Within r²SCAN, the (Be_{B}–H_{i}) defect complex in c-boron nitride (in its lowest form at each charge) (remark: not checked against measurements) is found to have a relaxation volume of the defect with charge 0 of 5.2 Å³, a minimum dE_f/dε over defect orientations for biaxial tensile strain in the (001) plane, charge state 0 of -223 meV/%, an upper bound over defect orientations of the formation energy change per unit tensile biaxial strain in the (001) plane, defect charge 0 of -159 meV/%, a lowest slope of formation energy vs. tensile strain among defect orientations, uniaxial stress along [110], charge 0 of -140 meV/% and a highest slope of formation energy vs. tensile strain among defect orientations, uniaxial stress along [110], charge 0 of -64 meV/%.
The etch step H(g) → H (on the site's own Si), with the surface's Si-C parted (the first reaction of H• near the Si-O back bond of (*CH2)2(*O)SiF; CH2 in place of two of the site's O neighbours) on α-cristobalite SiO2(101) with 4.9 single silanols per nm² (1.63 nm² cell) was studied in r2SCAN+rVV10, where its vibrational zero-point correction to ΔE‡ with respect to the pre-reaction adsorption complex equals 0.09 eV, its vibrational zero-point correction to the saddle-point energy relative to the infinitely separated reactants equals 0.11 eV, its ZPE correction to E_ads (before reaction) equals 0.02 eV and its ΔZPE_rxn (separated reactants → product) equals 0.16 eV.
Within ωB97M-V/C-PCM//B3LYP-D4, the wet-etch step cleaving the Si-H bond of SiH2(GeH3)-H (SiGe cluster model) with OH⁻ and N(CH3)4⁺ in water (3 further explicit waters, etchant at 1 mol/L, its parts already together, an alternative to the lowest path found, associative path) (remark: this method missed its lab check) is found to have a Gibbs energy of activation at 25 °C taken as the largest increase from the reactants or any preceding minimum of 67.7 kJ/mol.
Within optB88-vdW//rev-vdW-DF2, NH3 adsorbed on the Mo(110) surface precovered with 1.8 × 10^14 CH2CHCHCH2/cm² (1.12 nm² cell) (remark: the same calculation in rev-vdW-DF2 missed its lab check on clean surfaces; the layer has a lower arrangement that the search missed) is found to have a surface binding energy of the adsorbate, Eb (negative if bound) of -0.95 eV and a change in adsorption energy relative to the clean surface (positive = weaker binding) of 0.16 eV.
gas-phase [Cu(iPr-amd)] + NH2 ⟶ [Cu(CH3CH(CH2)NC(CH3)NCH(CH3)CH3)] + NH3 (iPr-amd: N,N'-diisopropylacetamidinate) was studied in PW6B95-D3(BJ)//ωB97X-D3(BJ) (remark: the same calculation in ωB97M-V missed its lab check on activation energies; the saddle lies below the separated products), where its activation enthalpy ΔH‡ at 298 K for the doublet pathway from isolated reactants equals -67.2 kJ/mol.
α-Ga2O3 (R-3c) with Hf on 1.56% of the Ga sites (6.5×10²⁰ cm⁻³) (periodic array of neutral dopants, at the undoped r2SCAN lattice, no spin-orbit coupling) was studied in TASK on r2SCAN geometries (remark: not checked against measurements), where its EF − EC equals 0.812 eV.
The recoil ejection of AlF from the surface of surface obtained by adding 3.1 F atoms per nm² to bare Al(100) (kick along the outward normal to the group AlF as a whole, which has 3 Al-F bonds to the surface and whose Al lies 1.62 Å below the highest atom, 1.27 nm² cell at 0 K) was studied in r²SCAN (remark: this method missed its lab check on differences between elements' cohesive energies), where its energy to remove a neutral AlF fragment to infinity without any relaxation equals 5.97 eV.
Within r2SCAN ΔSCF on r2SCAN+rVV10 geometries, a Sn atom (in C4H12N2Sn; bonded to 2 N, and to N of the surface) of reacted Sn(NMe2)4 (split into C4H12N2Sn (on Al and N), C2H6N (on Al and N) and C2H6N (on Al)) on bare AlN(10-10) (coverage 0.59 per nm²) (remark: not checked against measurements; other products may be lower) is found to have a Sn 3d5/2 XPS shift relative to Sn bonded to 4 N in tetrakis(dimethylamido)tin vapor of -1.31 eV, an initial-state part of the Sn 3d5/2 shift (relative to Sn bonded to 4 N in gaseous Sn(NMe2)4) of -0.14 eV and a final-state (screening) part of the Sn 3d5/2 shift (relative to Sn bonded to 4 N in gaseous Sn(NMe2)4) of -1.17 eV.
Within rev-vdW-DF2, the surface reaction Co(CH2CHCH2)(CO)2_ads → Co(CH2CHCH2)(CO)_ads + CO_ads at the Co/Si-terminated (110) surface of CoSi2 (remark: the saddle is mainly another motion than the bond's breaking) is found to have a length of the breaking Co-C bond in the transition state of 1.98 Å, an imaginary frequency of the transition state (magnitude, rigid slab) of 26 1/cm, a q_ads(TS), net Bader charge of -0.94 e and a ΔE_ZPE‡ for the forward reaction of -0.04 eV.
Within RPBE ΔSCF on r2SCAN+rVV10 geometries, a Cl atom (in Cl4MoO; bonded to Mo, and to Ta of the surface; one of 3 alike) of reacted MoOCl4 (split into Cl4Mo (on N and Ta) and O (on Ta)) on uncovered, distorted (100) face of TaN in its cubic phase (coverage 0.65 per nm²) (remark: not checked against measurements; the thin slab distorts; the surface is metastable, as it has a lower form; the slab is probably too thin, so it may be 0.4 eV off; other products may be lower) is found to have a ΔBE(Cl 2p3/2) vs. Cl bonded to Mo in MoOCl4(g) (adsorbate-free surface work function Φ added) of -3.29 eV.
Nb on B's site in cubic BAs (F-43m) was studied in HSE06 (remark: less sure for a partly filled d or f shell), where its E(+/0) - E_VBM equals 0.69 eV, its E_CBM - E(+/0) equals 1.13 eV, its E(0/-) - E_VBM equals 1.19 eV and its E_CBM - E(0/-) equals 0.64 eV.
Within rev-vdW-DF2, the band of the symmetric Mo-Cl stretch of Cl bonded to Mo (mixed with the motion of the slab's own bonds; skeletal bend at Mo bonded to three Cl and two O; one mode per cell) at the reacting site after the step O-MoCl4* + H2O → O-MoCl3(OH)* + HCl (earlier: MoCl5 binds at O-H and loses Cl as HCl) on hydroxylated (0001) surface of α-Al2O3 at a bridging OH coverage of 15.3 nm⁻² (1.4 nm² cell) (remark: such values missed their lab check in r2SCAN+rVV10; the product may have lower forms; less sure, as it couples to atoms that were held) is found to have a harmonic wavenumber of 346 1/cm.